DFT results

Compound, System, Theory, Remark, C_Q(¹⁷O) [MHz]
amorphous InGaZnO4 of low density (5.53 g/cm³), "O atom (bonded to 1 In, 1 Ga and 1 Zn; 3.42 Å from the defect) at an O vacancy (charge 0; the missing O was bonded to 1 Ga and 3 Zn; nearest metals Zn at 1.7 Å, Ga at 1.8 Å, Zn at 2.2 Å, Zn at 3.3 Å and Zn at 3.5 Å)", LAK on r2SCAN geometries, such values missed their lab check; a learned potential made the glass, 4.31